Simulation summary

(101)-oriented alpha-cristobalite SiO2 with a silanol number of 4.9 OH/nm2 (all single silanols), reaction Zr-O-H* + ZrCl4 → Zr-O-ZrCl3* + HCl (next cycle's ligand exchange; following O-H* + ZrCl4 → O-ZrCl3* + HCl and then O-ZrCl3* + H2O → O-ZrCl2(OH)* + HCl and then O-ZrCl2(OH)* + H2O → O-ZrCl(OH)2* + HCl and then O-ZrCl(OH)2* + H2O → O-Zr(OH)3* + HCl; the grafted Zr is bonded to one O and one OH of the surface), 1.63 nm² cell
functional: r2SCAN+rVV10
newly formed Zr–O bond distance in the final state: 1.91 Å

amorphous In-Zn oxide (In:Zn = 1:2), O atom (bonded to 1 In and 3 Zn at 1.94 to 2.14 Å), defect-free, quenched sample 5
functional: HSE06 on r2SCAN geometries
remark: such values missed their lab check; a learned potential made the glass
C_Q (e²qQ/h) of ¹⁷O: -1.28 MHz

amorphous Ga-Zn oxide (Ga:Zn = 1:5), O atom (bonded to 4 Zn; 3.57 Å from the defect) at an O vacancy holding one H (charge +1; as H on metal; the missing O was bonded to 1 Ga and 3 Zn; nearest metals Ga at 1.8 Å, Zn at 2.0 Å, Zn at 2.5 Å, Zn at 2.7 Å and Ga at 3.2 Å)
functional: LAK on r2SCAN geometries
remark: such values missed their lab check; a learned potential made the glass
C_Q (e²qQ/h) of ¹⁷O: 2.19 MHz

a-In-Zn-O (cation ratio In:Zn = 2:1), O atom (bonded to 2 In and 2 Zn; 2.81 Å from the defect) at interstitial H (charge -1; as H on metal; nearest metals In at 1.8 Å, In at 1.8 Å, In at 3.2 Å, In at 3.5 Å and In at 3.6 Å)
functional: r2SCAN
remark: not checked against measurements; a learned potential made the glass; usually not the lowest form at this charge; includes a lasting rearrangement of the glass; without the cell's charged background, about 0.2 eV higher per unit of positive charge; with the core hole its sign may differ
O 1s XPS binding energy shift (initial-state approximation) referenced to the mean of all O sites in the defect-free film: 0.27 eV
O 1s binding energy shift without final-state effects, relative to the same atom in the absence of the defect: -0.08 eV